We ran DFT (PBEsol) on WO2 (tungsten dioxide) (space group Fm-3m) (at p = 5 GPa) and found that its wavenumber of the lowest-lying optical phonon at the Brillouin zone centre (negative if imaginary) is -144.3 cm⁻¹.

When W5V3 (space group Im-3m) is calculated with DFT (PBEsol), the wavenumber of the lowest-lying optical phonon at the Brillouin zone centre (negative if imaginary) is 148.1 cm⁻¹, the electron-phonon mass enhancement parameter λ is 0.206 and the electronic MFP λe (T = 300 K) is 19.21 nm.

When L12 Pd3Ti ((111)-plane biaxial strain: -0.75%) is calculated with HISS, the wavenumber of the lowest-lying optical phonon at the Brillouin zone centre (negative if imaginary) is 124.7 cm⁻¹.

We ran r2SCAN+D3(BJ) on Rb2RuO2Cl4 (space group I4/mmm) and found that its wavenumber of the lowest-lying optical phonon at the Brillouin zone centre (negative if imaginary) is -130.7 cm⁻¹, its orientationally averaged electronic relative permittivity εr,∞ is 2.988 and its mean long-wavelength refractive index is 1.729.

We ran PET-OMAD-S (machine-learned potential) on AuSr2O2Br (space group R-3m) and found that its wavenumber of the lowest-lying optical phonon at the Brillouin zone centre (negative if imaginary) is 49.79 cm⁻¹, its isotropic average of the lattice thermal conductivity tensor at room temperature is 3.069 W m⁻¹ K⁻¹, its lattice thermal conductivity perpendicular to the c axis at room temperature is 3.402 W m⁻¹ K⁻¹, its lattice thermal conductivity κL along c at room temperature is 2.402 W m⁻¹ K⁻¹ and its mean phonon thermal conductivity κph at room temperature, excluding phonon-isotope scattering is 3.083 W m⁻¹ K⁻¹.

We ran PET-OMAD-S (machine-learned potential) on InAg5 (space group P4/mmm) and found that its wavenumber of the lowest-lying optical phonon at the Brillouin zone centre (negative if imaginary) is 67.27 cm⁻¹.

When Ag2CdPbSe2Te2 (space group Fmm2) is calculated with DFT (r2SCAN), the wavenumber of the lowest-lying optical phonon at the Brillouin zone centre (negative if imaginary) is 26.37 cm⁻¹.

We ran DFT (LDA) on AgSnSb (space group F-43m) (+0.75% uniaxial strain along [001]) and found that its wavenumber of the lowest-lying optical phonon at the Brillouin zone centre (negative if imaginary) is 70.53 cm⁻¹.

We ran DFT (PBEsol) on Ta2Se3 (space group P21/m) ((100)-plane biaxial strain: +1.2%) and found that its wavenumber of the lowest-lying optical phonon at the Brillouin zone centre (negative if imaginary) is 75.74 cm⁻¹.

We ran DFT (PBEsol) on Sc2RuP (space group Amm2) and found that its wavenumber of the lowest-lying optical phonon at the Brillouin zone centre (negative if imaginary) is 97.43 cm⁻¹.

When Rb2CaCl2I2 (space group I4/mmm) (at 3 GPa) is calculated with DFT (PBEsol), the wavenumber of the lowest-lying optical phonon at the Brillouin zone centre (negative if imaginary) is 34.97 cm⁻¹, the orientationally averaged electronic relative permittivity εr,∞ is 3.316, the mean long-wavelength refractive index is 1.821 and the birefringence Δn (ne − no) is 0.054.

We ran hybrid DFT (HSE06) on Pb2TaCGe2 (space group I-4m2) and found that its wavenumber of the lowest-lying optical phonon at the Brillouin zone centre (negative if imaginary) is -51.00 cm⁻¹.

When Ag2PbBr4 (space group C2/m) (+0.75% biaxial strain in the (010) plane) is calculated with MACE-MPA-0 (machine-learned potential), the wavenumber of the lowest-lying optical phonon at the Brillouin zone centre (negative if imaginary) is 19.06 cm⁻¹.

We ran DFT (r2SCAN) on Cr4Ru (space group I4/m) (+1% biaxial strain in the (001) plane) and found that its wavenumber of the lowest-lying optical phonon at the Brillouin zone centre (negative if imaginary) is 169.2 cm⁻¹.

We ran DFT (PBEsol) on GaLa3Sc4O12 (space group P-1) and found that its wavenumber of the lowest-lying optical phonon at the Brillouin zone centre (negative if imaginary) is -82.61 cm⁻¹, its orientationally averaged electronic relative permittivity εr,∞ is 4.726 and its mean long-wavelength refractive index is 2.174.

We ran DFT (PBEsol) on 8H-ZnS (space group P63mc) (-3.6% biaxial strain in the (10-10) plane, other dimensions held) and found that its wavenumber of the lowest-lying optical phonon at the Brillouin zone centre (negative if imaginary) is 30.25 cm⁻¹.

When Cu4LiRh (space group F-43m) is calculated with DFT (PBEsol), the wavenumber of the lowest-lying optical phonon at the Brillouin zone centre (negative if imaginary) is 45.75 cm⁻¹, the electron-phonon mass enhancement parameter λ is 0.243 and the electronic MFP λe (T = 300 K) is 9.063 nm.

We ran hybrid DFT (HSE06) on Cu2Sb-type manganese aluminum germanide (at p = 20 GPa) and found that its wavenumber of the lowest-lying optical phonon at the Brillouin zone centre (negative if imaginary) is 130.8 cm⁻¹.

When PdAuPtSn2 (space group P3m1) (on the lattice of PdAuNiSn2) is calculated with PET-OMat-S (machine-learned potential), the wavenumber of the lowest-lying optical phonon at the Brillouin zone centre (negative if imaginary) is 57.33 cm⁻¹.

We ran MACE-MPA-0 (machine-learned potential) on AgNi2VS4 (space group P-42m) (-1.2% uniaxial strain along [110]) and found that its wavenumber of the lowest-lying optical phonon at the Brillouin zone centre (negative if imaginary) is 45.36 cm⁻¹.

We ran DFT (r2SCAN) on Co3GeAl2 (space group P4/mmm) and found that its wavenumber of the lowest-lying optical phonon at the Brillouin zone centre (negative if imaginary) is 126.8 cm⁻¹.

We ran DFT (r2SCAN) on Li3TeH (space group Pm-3m) and found that its wavenumber of the lowest-lying optical phonon at the Brillouin zone centre (negative if imaginary) is 173.7 cm⁻¹, its orientationally averaged electronic relative permittivity εr,∞ is 5.541, its mean long-wavelength refractive index is 2.354 and its birefringence Δn (ne − no) is 0.000.

We ran r2SCAN+D3(BJ) on ordered In0.5Ga0.5Se (space group P3m1) (+1.5% shear deformation between [11-20] and [0001]) and found that its wavenumber of the lowest-lying optical phonon at the Brillouin zone centre (negative if imaginary) is 17.32 cm⁻¹.

When InAgC4N4 (space group P-43m) is calculated with DFT (LDA), the wavenumber of the lowest-lying optical phonon at the Brillouin zone centre (negative if imaginary) is 25.65 cm⁻¹, the orientationally averaged electronic relative permittivity εr,∞ is 2.425, the mean long-wavelength refractive index is 1.557 and the birefringence Δn (ne − no) is 0.000.